We ran PBEsol on the (010) surface of CdZn3S3Se (Cm) (7.8 Å film) and found that its surface energy is 0.40 J/m².
When the (010) facet of CaSn₂S₅ (calcium tin sulfide) (P1̄) (12.8 Å thick film) is calculated with r²SCAN+SOC (remark: doubtful: it includes the strain energy of another functional's geometry), the surface energy is 0.45 J/m².
When the intermetallic Mn₃Fe₄ (100) surface (I4mm) (4.9 Å thick film) is calculated with r2SCAN (remark: doubtful: it includes the strain energy of another functional's geometry), the surface energy is 2.43 J/m².
When the intermetallic CaMg₅Ag₂ (010) surface (Immm) (13.0 Å thick film) is calculated with r2SCAN, the surface energy is 0.79 J/m².
When the Zn₃SeTe₂ (010) surface (Cc) (18.8 Å thick film) is calculated with HISS+SOC (remark: doubtful: it includes the strain energy of another functional's geometry), the surface energy is 0.35 J/m².
When the (100) facet of Mn₅Ge (manganese germanide) (Cmmm) (7.4 Å thick film) is calculated with r2SCAN (remark: doubtful: it includes the strain energy of another functional's geometry), the surface energy is 2.44 J/m².
We ran PBEsol on the (11-20) surface of Fe3Co3Ni (R3m) (6.2 Å film) and found that its surface energy is 2.73 J/m².
When the La₆PSb₅ (010) surface (C2/m) (13.5 Å thick film) is calculated with LDA (remark: doubtful: it includes the strain energy of another functional's geometry), the surface energy is 1.06 J/m².
We ran vdW-DF-cx on the intermetallic Sc₃Cu (010) surface (Pnma) (13.0 Å thick film) (remark: doubtful: it includes the strain energy of another functional's geometry) and found that its surface energy is 1.81 J/m².
When the (001) facet of Y₂Zr₂N₃ (yttrium zirconium nitride) (C2/m) (11.1 Å thick film) is calculated with GAM (remark: doubtful: it includes the strain energy of another functional's geometry), the surface energy is 1.69 J/m².
We ran r2SCAN on the Hg₂SSe (110) surface (I4̄2d) (8.5 Å thick film) and found that its surface energy is 0.19 J/m².
When the (001) facet of TiMoSi (titanium molybdenum silicide) (Pnma) (16.1 Å thick film) is calculated with vdW-DF2 (remark: doubtful: it includes the strain energy of another functional's geometry), the surface energy is 2.05 J/m².
We ran PBEsol on the intermetallic CaRhBi (100) surface (Pnma) (3.6 Å thick film) and found that its surface energy is 0.78 J/m².
We ran MACE-MPA-0 (machine-learned potential) on the intermetallic Ta₂WMo₈ (001) surface (C2/m) (13.6 Å thick film) and found that its surface energy is 3.37 J/m².
We ran LDA on the (100) facet of Ti₃SnC (titanium tin carbide) (P4/mbm) (11.8 Å thick film) (remark: doubtful: it includes the strain energy of another functional's geometry) and found that its surface energy is 2.33 J/m².
When the (311) surface of NbRh3 (Pm-3m) (7.0 Å film) is calculated with PET-OMat-S (machine-learned potential), the surface energy is 2.57 J/m².
We ran HSE06 on the (001) facet of Lu₂TiO₅ (lutetium titanium oxide) (Cmcm) (15.4 Å thick film) and found that its surface energy is 1.43 J/m².
When the AlGa₃P₂Sb₂ (112̄0) surface (R3m) (6.1 Å thick film) is calculated with SevenNet-0 (machine-learned potential), the surface energy is 0.44 J/m².
We ran r2SCAN on the (110) facet of BaCa₃Ge₂ (barium calcium germanide) (Pmc2₁) (8.6 Å thick film) and found that its surface energy is 0.69 J/m².
When the (11-20) surface of FePt2Au (R-3m) (6.9 Å film) is calculated with r2SCAN, the surface energy is 1.80 J/m².
We ran PET-MAD-S 1.6 (machine-learned potential) on the (110) surface of ScZrRuIn (P4mm) (4.5 Å film) and found that its surface energy is 1.37 J/m².
We ran PBEsol on the intermetallic VMo (001) surface (P4/nmm) (12.2 Å thick film) (remark: doubtful: the cells may differ in a second way, such as a distortion that only some of them made, so their differences needn't come from the stated change) and found that its surface energy is 3.66 J/m².
When the (10-10) surface of TiCu2 (P6/mmm) (10.9 Å film) is calculated with r²SCAN+D3(BJ)-ATM, the surface energy is 2.59 J/m².
When the intermetallic BaPtZnIn (112̄0) surface (R3m) (9.0 Å thick film) is calculated with MACE-MPA-0 (machine-learned potential), the surface energy is 0.58 J/m².
We ran LDA on the intermetallic RhCo₂ (101) surface (P4/nmm) (10.0 Å thick film) (remark: doubtful: it includes the strain energy of another functional's geometry) and found that its surface energy is 3.11 J/m².
When the (11-20) surface of Nb4InC2P (P-6m2) (4.8 Å film) is calculated with HSE06 (remark: doubtful: it includes the strain energy of another functional's geometry), the surface energy is 2.42 J/m².
We ran HSE06 on the (100) facet of SrRuFeGe₂ (strontium ruthenium iron germanide) (I4̄m2) (6.1 Å thick film) (remark: doubtful: it includes the strain energy of another functional's geometry) and found that its surface energy is 1.19 J/m².
When the NiPS (010) surface (P2₁/c) (10.9 Å thick film) is calculated with HISS (remark: doubtful: it includes the strain energy of another functional's geometry), the surface energy is 0.22 J/m².
When the intermetallic Nb₅Bi (100) surface (Cmmm) (9.2 Å thick film) is calculated with r2SCAN, the surface energy is 1.80 J/m².
We ran rev-vdW-DF2 on the (110) surface of Zr2MoRh (Fm-3m) (9.2 Å film) (remark: doubtful: it includes the strain energy of another functional's geometry) and found that its surface energy is 2.29 J/m².
When the (112̄0) facet of LaYCu₂Si₂ (lanthanum yttrium copper silicide) (P3̄m1) (4.1 Å thick film) is calculated with r2SCAN (remark: doubtful: the cells may differ in a second way, such as a distortion that only some of them made, so their differences needn't come from the stated change), the surface energy is 1.42 J/m².
We ran PET-OMAD-S (machine-learned potential) on the (10-10) surface of Sc3RuPt2 (P-3m1) (3.9 Å film) and found that its surface energy is 1.73 J/m².